Calculated properties

According to HSE06 on r²SCAN geometries, an O atom (bonded to 2 Ga; 3.07 Å from the defect) at an O vacancy (charge 0; the missing O was bonded to 2 In and 1 Zn; nearest metals Zn at 1.7 Å, In at 1.8 Å, In at 2.3 Å, Ga at 3.2 Å and Ga at 3.2 Å) in amorphous InGaZnO4 (cooled at 270 K/ps) (remark: such values missed their lab check; a learned potential made the glass) has a ¹⁷O quadrupolar coupling constant C_Q of 4.90 MHz.

According to HSE06 (partly with r²SCAN force constants) + T-matrix and Boltzmann transport, Pt_{Si} in 4H-SiC (polytype 4H, Si h-site, defect charge -1, spin 2S = 3, no carrier-phonon scattering, N_def = 1×10²⁰ cm⁻³) (remark: the same calculation in r2SCAN missed its lab check on dopants that give free carriers; the defect's scattering is probably a little low; leaves out scattering by the defect's spin or reorientation; from a small supercell, whose images affect the defect strongly) has a mean defect-induced phonon scattering rate at 2 THz of 8.1 ns⁻¹, a mean defect-induced phonon scattering rate at 3 THz of 990 ns⁻¹, a mean defect-induced phonon scattering rate at 4 THz of 110 ns⁻¹, a mean defect-induced phonon scattering rate at 6 THz of 44 ns⁻¹, a mean defect-induced phonon scattering rate at 8 THz of 71 ns⁻¹ and a mean defect-induced phonon scattering rate at 12 THz of 100 ns⁻¹.